When rhombohedral Al3 As4 Ga1 (R3m) (ε_biax = -3% in the (0001) plane) is calculated with GFN1-xTB (tight binding), the strain-induced change in total energy is 17.33 meV atom⁻¹ and the ⟨σ_∥⟩ (tension positive) is -4.338 GPa.
We ran r2SCAN on trigonal Li2 Nb6 O30 Ti7 (P3) (-4.5% strain along the [11̄00] axis, no transverse cell relaxation) and found that its strain-induced change in total energy is 14.93 meV atom⁻¹ and its σ (uniaxial, tension positive) is -9.279 GPa.
We ran PBEsol on monoclinic Nb1 O8 Sc1 Ta1 Y1 (P2) (+3% strain along the [100] axis, no transverse cell relaxation) and found that its strain-induced change in total energy is 8.798 meV atom⁻¹ and its σ (uniaxial, tension positive) is 8.207 GPa.
We ran PBEsol on tetragonal Au2 In1 Sb1 (P4/mmm) (under uniaxial strain of -0.5% in the [100] direction) (remark: doubtful: the k-mesh, or the interpolation on it, may be too coarse) and found that its strain-induced change in total energy is 0.088 meV atom⁻¹ and its σ (uniaxial, tension positive) is -0.175 GPa.
When chalcopyrite ZnSnAs₂ (ε_biax = -1.5% in the (001) plane) is calculated with PET-OMat-S (machine-learned potential), the strain-induced change in total energy is 2.762 meV atom⁻¹ and the ⟨σ_∥⟩ (tension positive) is -1.164 GPa.
We ran PET-MAD-S 1.6+D3(BJ) (machine-learned potential) on NbP2 (C2/m) (+3% biaxial strain in the (001) plane, other dimensions held) and found that its strain-induced change in total energy is 25.70 meV atom⁻¹ and its ⟨σ_∥⟩ (tension positive) is 8.181 GPa.
When rhombohedral LaFeO3 (R-3c) (-2% uniaxial strain along [11-20]) is calculated with PBEsol (remark: doubtful), the strain-induced change in total energy is 1.510 meV atom⁻¹ and the σ (uniaxial, tension positive) is -2.289 GPa.
When palmierite-type Ba₃Nb₂O₈ (R3̄m) (ε_biax = -1% in the (0001) plane) is calculated with PET-OMat-S+D3(BJ) (machine-learned potential), the strain-induced change in total energy is 1.026 meV atom⁻¹ and the ⟨σ_∥⟩ (tension positive) is -0.944 GPa.
When BaAg2Pd (Cmcm) (+1.6% biaxial strain in the (100) plane, other dimensions held) is calculated with PET-MAD-S 1.6 (machine-learned potential), the strain-induced change in total energy is 3.047 meV atom⁻¹ and the ⟨σ_∥⟩ (tension positive) is 1.208 GPa.
We ran r2SCAN on rhombohedral Ga7 P4 Sb3 (R3m) (+1.5% (112̄0) biaxial strain, out-of-plane dimension fixed) and found that its strain-induced change in total energy is 5.091 meV atom⁻¹ and its ⟨σ_∥⟩ (tension positive) is 2.369 GPa.
When tetragonal Ru2 V3 (P4/mmm) (ε_biax = -2% in the (110) plane) is calculated with r2SCAN (remark: doubtful), the strain-induced change in total energy is 14.85 meV atom⁻¹.
We ran PET-OMat-S (machine-learned potential) on rhombohedral Bi1 C3 Lu1 N6 (R3) (+2% (0001) biaxial strain, out-of-plane dimension fixed) and found that its strain-induced change in total energy is 4.408 meV atom⁻¹ and its ⟨σ_∥⟩ (tension positive) is 2.096 GPa.
We ran MACE-MPA-0 (machine-learned potential) on orthorhombic Al4 C1 O4 (Cmc2₁) (+1.5% strain along the [001] axis, no transverse cell relaxation) and found that its strain-induced change in total energy is 1.826 meV atom⁻¹ and its σ (uniaxial, tension positive) is 3.097 GPa.
When hexagonal Al3 Ni1 Pd2 Zr3 (P6̄2m) (under uniaxial strain of -1% in the [112̄0] direction) is calculated with SevenNet-0 (machine-learned potential), the strain-induced change in total energy is 0.116 meV atom⁻¹ and the σ (uniaxial, tension positive) is -0.220 GPa.
When rhombohedral As2 C1 V2 (R3̄m) (+1.5% (0001) biaxial strain, out-of-plane dimension fixed) is calculated with r²SCAN+D3(BJ), the strain-induced change in total energy is 6.060 meV atom⁻¹ and the ⟨σ_∥⟩ (tension positive) is 4.465 GPa.
When trigonal Al1 Ga3 Se3 Te1 (P3m1) (ε_biax = +1% in the (0001) plane) is calculated with rev-vdW-DF2, the strain-induced change in total energy is 1.462 meV atom⁻¹ and the ⟨σ_∥⟩ (tension positive) is 0.942 GPa.
We ran SevenNet-l3i5+D3(BJ) (machine-learned potential) on 3R-WS₂ (R3m) (under uniaxial strain of +0.5% in the [11̄00] direction) and found that its strain-induced change in total energy is 0.220 meV atom⁻¹ and its σ (uniaxial, tension positive) is 0.814 GPa.
When hexagonal Cr1 Sn2 (P6₂22) (ε_biax = +0.75% in the (0001) plane) is calculated with SevenNet-0 (machine-learned potential), the strain-induced change in total energy is 0.489 meV atom⁻¹ and the ⟨σ_∥⟩ (tension positive) is 0.459 GPa.
We ran MACE-MPA-0 (machine-learned potential) on rhombohedral In6 O12 W1 (R3̄) (ε_biax = +1.6% in the (101̄0) plane) and found that its strain-induced change in total energy is 4.467 meV atom⁻¹ and its ⟨σ_∥⟩ (tension positive) is 3.374 GPa.
When rhombohedral Al3 As8 Ga5 (R3m) (under uniaxial strain of +0.5% in the [112̄0] direction) is calculated with PET-MAD-S 1.6 (machine-learned potential), the strain-induced change in total energy is 0.179 meV atom⁻¹ and the σ (uniaxial, tension positive) is 0.512 GPa.
When cubic Mg2 Se4 Sn1 (Fd3̄m) (ε_biax = +0.8% in the (001) plane) is calculated with r2SCAN, the strain-induced change in total energy is 0.639 meV atom⁻¹ and the ⟨σ_∥⟩ (tension positive) is 0.527 GPa.
We ran r2SCAN on tetragonal Mo1 Nb3 Ru2 (P4/mmm) (ε_biax = -2% in the (001) plane) (remark: doubtful) and found that its strain-induced change in total energy is 17.82 meV atom⁻¹.
When rhombohedral O8 V2 Zn3 (R3̄m) (ε_biax = -1% in the (0001) plane) is calculated with r2SCAN, the strain-induced change in total energy is 1.537 meV atom⁻¹ and the ⟨σ_∥⟩ (tension positive) is -2.262 GPa.
When CoAu5 (P4/mmm) (+1.5% biaxial strain in the (001) plane) is calculated with MACE-MPA-0 (machine-learned potential), the strain-induced change in total energy is 1.416 meV atom⁻¹ and the ⟨σ_∥⟩ (tension positive) is 0.819 GPa.